Calculated properties

Compound, Symmetry, Case, Theory, Remark, Result, experiment
Li2PbGeS4, "I-42m, #121", -, r²SCAN, -, "lowest zone-center optical phonon frequency (negative if imaginary) 12.90 cm^-1; direction-averaged optical dielectric constant 6.695; n_avg (long-wavelength limit, mean over directions) 2.587; refractive index difference n_e − n_o 0.012", -
SnZnSe2, P63mc, -, LDA, -, theoretical energy band gap 0.0 eV, -
V3S5Se, P3m1, -, HSE06+D3(BJ), -, maximum spin magnetic moment on a single atom 1.036 μ_B, -
TaW4, I4/m, -, optB88-vdW, -, atomic volume 16 Å^3/atom, -
Mg3Cd2HgTe6, P3m1, -, r2SCAN+SOC, -, theoretical energy band gap 0.8 eV, -
CdZn3O4, "P-4m2, #115", -, PBEsol, -, atomic volume 13 Å^3/atom, -
MoPt, Pmma, +1% uniaxial strain along [001], LAK, -, atomic volume 16 Å^3/atom, -
Cs2Ni2CoS4, "Fmmm, #69", -, r2SCAN0, -, maximum spin magnetic moment on a single atom 1.125 μ_B, -
TaAgCu2, "Fm-3m, #225", -, HSE06, doubtful: it includes the strain energy of another functional's geometry, heat of formation 0.3 eV/atom, -
Sr2TaNbO7, "Cm, #8", ε_biax = -1.5% in the (001) plane, B1WC, -, theoretical energy band gap 5.7 eV, -
SrCu3O4, P4/mmm, -, r²SCAN, doubtful, atomic volume 13 Å^3/atom, -
Ga3AlP4, "Pmm2, #25", -, PBEsol, -, atomic volume 20 Å^3/atom, -
SrSnO3, "Cmcm, #63", "ε_[100] = +1.6%, uniaxial", LDA, -, theoretical energy band gap 2.2 eV, "SrSnO3 (Pnma): optical gap 3.88 eV (298 K, direct allowed, undoped sample, UV-visible absorption)"
NiCo3, "Pm-3m, #221", -, r2SCAN+SOC, -, net spin moment 1.5 μB per atom, -
HfZrTi2N2, Pm, -, PBEsol, -, atomic volume 14 Å^3/atom, -
LaNiGa5, "P4/mmm, #123", -, HSE06, -, atomic volume 19 Å^3/atom, -